Calculated properties

gaseous ZnMe2⁺, doublet, cation of: dimethylzinc by ωB97X-D3(BJ) → Hirshfeld charge of the zinc atom 0.65 e, Hirshfeld charge per methyl ligand 0.17 e, Hirshfeld spin density on Zn 0.05, Hirshfeld spin population of each methyl group bound to the central atom 0.47
gaseous ZnMe(nBu), name: butyl(methyl)zinc by ωB97X-D3(BJ) → Hirshfeld charge of the zinc atom 0.47 e, Hirshfeld charge of the methyl ligand -0.24 e, Hirshfeld charge on the butyl ligand -0.23 e
gaseous ZnMeEt⁺, doublet, cation of: ethyl(methyl)zinc by ωB97X-D3(BJ) → Hirshfeld charge of the zinc atom 0.65 e, Hirshfeld charge of the methyl ligand 0.02 e, Hirshfeld (stockholder) charge of the coordinated ethyl group 0.33 e, Hirshfeld spin density on Zn 0.10, Hirshfeld spin on the Me ligand 0.21, Hirshfeld ρ_spin(C₂H₅) 0.69
gaseous Zn(OtBu)⁺, singlet, cation of: (tert-butoxo)zinc by ωB97X-D3(BJ) (remark: the ion is at best metastable) → Hirshfeld charge of the zinc atom 0.94 e, Hirshfeld charge of the tert-butoxy group 0.06 e